{"compound": "Al₂CTe", "space_group": "R3m", "system": "(112̄0) surface, thickness t = 9.1 Å", "method": "HSEsol", "calculated E_g [eV]": 1.08}
{"compound": "Sc₂GaN₃", "space_group": "P3̄m1", "system": "(101̄0) surface, thickness t = 8.2 Å", "method": "revTPSS", "calculated E_g [eV]": 0.82}
{"compound": "cotunnite-type barium dihydride", "system": "(001) surface, thickness t = 15.5 Å", "method": "PBEsol", "calculated E_g [eV]": 2.48}
{"compound": "ZnGeSn2O6", "space_group": "R3", "method": "r2SCAN", "calculated E_g [eV]": 1.27}